According to rigid-ion Morse (force field), Mg2 O6 Sn1 Ti1 [No. 146] has a shear modulus (Hill average) of 73.75 GPa, a Young's modulus (Hill average) of 191.1 GPa, a highest zone-centre vibration of the computed cell of 772.4 cm⁻¹, an energy of mixing from MgTiO3 and MgSnO3 in the R-3 structure of 1.548 meV/atom, a Poisson's ratio (Hill average) of 0.296 and a longitudinal speed of sound in a polycrystal of 7.358 km/s.

According to DFT-PBEsol, Cu1 O2 Rh1 [No. 12] has a shear modulus (Hill average) of 46.13 GPa, a Young's modulus (Hill average) of 127.8 GPa, a Poisson's ratio (Hill average) of 0.386, a longitudinal speed of sound in a polycrystal of 5.893 km/s, a transverse speed of sound in a polycrystal of 2.541 km/s and an elastic Debye temperature of 378.3 K.